Simulation summary

Task: estimate the r2SCAN+U result for V3MoO6 [R3].
Answer: energy to create one oxygen vacancy on a crystal facet 5.15 eV

Task: estimate the r²SCAN result for Ba₂HfO₄ [I4/mmm, tetragonal].
Answer: energy to create one oxygen vacancy on a crystal facet 5.99 eV

Task: estimate the r2SCAN+U result for anatase titanium(IV) oxide [I4₁/amd, tetragonal].
Answer: energy to create one oxygen vacancy on a crystal facet 4.95 eV

Task: estimate the r²SCAN result for Ti₂SnO₆ [P4₂/mnm, tetragonal] (element: O).
Answer: energy to create one oxygen vacancy on a crystal facet 1.73 eV

Q: What does r²SCAN give for BaZrTeO₆ [P312, trigonal]?
A: The energy to create one oxygen vacancy on a crystal facet is 2.52 eV.

Task: estimate the r2SCAN+U result for Ni₂V₂O₇ (nickel(II) pyrovanadate) [P2₁/c, monoclinic].
Answer: energy to create one oxygen vacancy on a crystal facet 3.56 eV

Q: What does r2SCAN+U give for V₄Si₄O₁₃ [P1̄, triclinic]?
A: The energy to create one oxygen vacancy on a crystal facet is 5.11 eV.

Q: What does r²SCAN give for Ba₄In₆O₁₃ [Iba2, orthorhombic]?
A: The energy to create one oxygen vacancy on a crystal facet is 2.23 eV.

Q: What does r2SCAN+U give for Cs₂CoO₃ [Cmce, orthorhombic] (element: O)?
A: The energy to create one oxygen vacancy on a crystal facet is 1.44 eV.

Q: What does r²SCAN give for U₂O₅ (uranium(V) oxide) [Pbam, orthorhombic]?
A: The energy to create one oxygen vacancy on a crystal facet is 3.99 eV.

Task: estimate the r2SCAN+U result for BaV₂O₆ (barium metavanadate) [C222, orthorhombic] (element: O).
Answer: energy to create one oxygen vacancy on a crystal facet 2.76 eV

Q: What does r2SCAN+U give for CaGeVO₄ [Pnma, orthorhombic] (element: O, face: (1 0 0))?
A: The energy to create one oxygen vacancy on a crystal facet is 4.07 eV.

Q: What does r2SCAN+U give for Mg9V10O24 [P-1]?
A: The energy to create one oxygen vacancy on a crystal facet is 5.02 eV.

Task: estimate the r²SCAN result for BaSb₂O₆ (barium metaantimonate) [P3̄1m, trigonal].
Answer: energy to create one oxygen vacancy on a crystal facet 3.38 eV

Q: What does r2SCAN+U give for Bi₂NiO₆ [P4₂/mnm, tetragonal]?
A: The energy to create one oxygen vacancy on a crystal facet is -0.16 eV.

Q: What does r2SCAN+U give for monoclinic SFWO?
A: The energy to create one oxygen vacancy on a crystal facet is 4.95 eV.

Task: estimate the r²SCAN result for HfSnO4 [P2/c] (element: O, face: (1 1 1)).
Answer: energy to create one oxygen vacancy on a crystal facet 2.83 eV

Q: What does r2SCAN+U give for BaMg₂V₂O₈ [I4₁/acd, tetragonal] (element: O)?
A: The energy to create one oxygen vacancy on a crystal facet is 4.24 eV.

Task: estimate the r2SCAN+U with 3.5 eV on Fe result for γ-Fe₂WO₆ (element: O, u: Fe 3.5).
Answer: energy to create one oxygen vacancy on a crystal facet 2.26 eV

Q: What does r²SCAN give for KMgBO₃ [P2₁3, cubic]?
A: The energy to create one oxygen vacancy on a crystal facet is 5.98 eV.

Task: estimate the r2SCAN+U result for AlVO4 [C2/m] (element: O).
Answer: energy to create one oxygen vacancy on a crystal facet 3.14 eV

Task: estimate the r2SCAN+U result for Fe₄Ti₂O₉ [P1, triclinic] (element: O).
Answer: energy to create one oxygen vacancy on a crystal facet 5.66 eV

Task: estimate the r2SCAN+U result for SrV₆O₁₁ [Ama2, orthorhombic].
Answer: energy to create one oxygen vacancy on a crystal facet 3.30 eV

Q: What does r²SCAN give for Ca₂BiMnO₆ [Cmc2₁, orthorhombic]?
A: The energy to create one oxygen vacancy on a crystal facet is 2.91 eV.

Task: estimate the r2SCAN+U result for HfVO4 [P2/c] (element: O).
Answer: energy to create one oxygen vacancy on a crystal facet 4.13 eV

Q: What does r²SCAN give for Sr₄Cu₂O₇ [P2₁/c, monoclinic]?
A: The energy to create one oxygen vacancy on a crystal facet is 1.41 eV.

Task: estimate the r²SCAN result for MgNb₂O₆ (magnesium metaniobate) [Pbcn, orthorhombic].
Answer: energy to create one oxygen vacancy on a crystal facet 5.38 eV

Task: estimate the r²SCAN result for CaTa₂O₆ (calcium metatantalate) [Pnma, orthorhombic].
Answer: energy to create one oxygen vacancy on a crystal facet 5.51 eV

Task: estimate the r2SCAN+U result for Y₂W₂O₇ [C2/m, monoclinic].
Answer: energy to create one oxygen vacancy on a crystal facet 3.81 eV

Task: estimate the r2SCAN+U result for perovskite MnVO₃ [Pnma, orthorhombic].
Answer: energy to create one oxygen vacancy on a crystal facet 1.86 eV

Q: What does r2SCAN+U give for LiNi₂O₄ [Imma, orthorhombic]?
A: The energy to create one oxygen vacancy on a crystal facet is 1.18 eV.

Task: estimate the r2SCAN+U result for MnSO4 [Cmcm].
Answer: energy to create one oxygen vacancy on a crystal facet 2.38 eV